Computed values

| formula | space group | case | method | computed direct gap Eg,dir [eV] |
|---|---|---|---|---|
| ordered Cs0.5K0.5SbS0.5Se1.5 | P1, no. 1 | ε_biax = -2.25% in the (001) plane, all other strains zero | HSE06 | 2.330 |
| ordered AgInSe0.5S1.5 | C2, no. 5 | ε_biax = +1.5% in the (001) plane, all other strains zero | GW (G₀W₀@PBE) | 0.970 |